Simulation summary

| formula | symmetry | method | visible light transmittance of a film 200 nm thick [%] | localised surface plasmon Q factor (−ε_1/ε_2) for 555 nm light | optical reflectance for 555 nm light [%] | 555 nm reflectivity contrast between light polarizations [points] |
|---|---|---|---|---|---|---|
| Ge2NbN4 | P63/mmc | r²SCAN | 4 | 0.00 | 28 | 2 |